First-principles data

PBEsol (partly with r2SCAN force constants) + T-matrix and Boltzmann transport predicts that P replacing O (P_O) in monoclinic HfO2 (threefold O site, charge +5, P relaxed off the site, like an interstitial beside a vacancy, no free-carrier scattering, 1e20 defects/cm³) (remark: the same calculation in r2SCAN missed its lab check on dopants that give free carriers; the defect's scattering is probably a little low; the host's anharmonic force constants fit less well than usual) has a mean phonon-defect scattering rate at 1.5 THz (force-constant perturbation only) of 19 ns⁻¹, a mean phonon-defect scattering rate at 2 THz (force-constant perturbation only) of 65 ns⁻¹, a mean phonon-defect scattering rate at 3 THz (force-constant perturbation only) of 140 ns⁻¹, a mean phonon-defect scattering rate at 4 THz (force-constant perturbation only) of 150 ns⁻¹, a mean phonon-defect scattering rate at 6 THz (force-constant perturbation only) of 180 ns⁻¹ and a mean phonon-defect scattering rate at 8 THz (force-constant perturbation only) of 200 ns⁻¹.
r2SCAN predicts that a B interstitial defect (B_i) in zinc-blende SiGe (an ordered alloy, net spin 1 μB at charge 0 and 0 μB at charge -1, in a metastable form at charge -1) (remark: one charge is never the lowest (negative U); a lower electronic state was found; such barriers missed their lab check, and real ones can be far lower) has a classical electron-capture energy barrier from the crossing of the configuration-coordinate curves, initial charge 0 of 0.04 eV and a Marcus electron-capture barrier, q = 0 of 0.03 eV.
HSE06 on r2SCAN geometries predicts that an O atom (bonded to 2 Ga and 1 Zn; 3.86 Å from the defect) at an O vacancy (charge +2; the missing O was bonded to 2 Ga and 2 Zn; nearest metals Ga at 2.2 Å, Ga at 2.4 Å, Zn at 2.5 Å, Zn at 2.7 Å and Ga at 3.0 Å) in amorphous Ga-Zn mixed oxide with a molar Ga-to-Zn ratio of 5:1 (remark: such values missed their lab check; a learned potential made the glass; includes a lasting rearrangement of the glass; the sign means little, as η is near 1) has a ¹⁷O quadrupolar coupling constant C_Q of 5.08 MHz.
HSE06 on r2SCAN geometries gives an O atom (bonded to 2 Ga and 1 Zn at 1.81 to 2.02 Å) in amorphous multicomponent oxide with In, Ga and Zn cations in a mole ratio of 1:1:2 (defect-free, quenched sample 2) (remark: such values missed their lab check; a learned potential made the glass) a ¹⁷O quadrupolar coupling constant C_Q of 5.36 MHz.
RPBE on r2SCAN+rVV10 geometries gives one Pd atom on free-standing monolayer h-BN with a 21.8° tilt boundary of pentagons and heptagons, with B-B bonds (remark: not checked against measurements) an energy barrier for penetration through the sheet from above, measured from the landing site of 3.78 eV and an E_b(bottom→top) through the sheet, referenced to the landing site of 3.23 eV.
r2SCAN predicts that Zn interstitial in a-TaN (relaxed from the largest voids, mean over sites) (remark: a learned potential made the glass) has a Bader charge of Zn at the saddle point of the lowest-barrier hop of 0.51 e, a V_B(Zn) at the TS of the lowest-E_a hop of 12.0 Å^3, a magnetic moment of Zn at the easiest hop's saddle of 0.0 μB and a first-neighbor distance of Zn at the saddle of the hop with the lowest activation energy of 1.96 Å.
ωB97X-D3(BJ) predicts that gaseous WClBr2⁻ (quintet, anion of: dibromochlorotungsten) has a W Hirshfeld charge of 0.09 e, a Cl Hirshfeld charge of -0.34 e, a Hirshfeld charge on each Br atom of -0.38 e, a Hirshfeld spin on W of 3.51, a Hirshfeld spin on Cl of 0.13 and an unpaired spin population on each bromine from Hirshfeld analysis of 0.18.
r2SCAN predicts that β-Ga2O3 (C2/m) containing F_O defects at 9.5×10²⁰ cm⁻³ (1.67% of all O sites) (periodic array of neutral dopants, site beside 3 Ga (1 of them tetrahedral), at the undoped r2SCAN lattice, site symmetry m, no spin-orbit coupling) (remark: not checked against measurements; another form is close in energy, and other methods may prefer it) has an electron Fermi energy (E_F − E_c) with the donors replaced by host atoms and their electrons compensated by jellium of 1.046 eV.